{"compound": "AlN", "space_group": "P6_3mc, No. 186", "system": "interstitial Be at the threading edge (a-type) dislocation, Burgers vector 1/3⟨11-20⟩, line along [0001], glide plane (1-100), core structure: 4 ring, one defect per 10.0 Å of line", "method": "HSE06 on r2SCAN geometries", "remark": "not checked against measurements", "transition level above the bulk valence band (+1/0, in the bulk) [eV]": 4.36}
{"compound": "InP", "space_group": "F-43m", "system": "Si on P's site at the In core of the 90° Shockley partial, Burgers vector 1/6⟨112⟩, line along ⟨110⟩, glide plane (111), core structure: glide set, with the double-period reconstruction, one defect per 16.7 Å of line", "method": "r2SCAN", "remark": "not checked against measurements", "transition level above the bulk valence band (0/-1, in the bulk) [eV]": 0.08}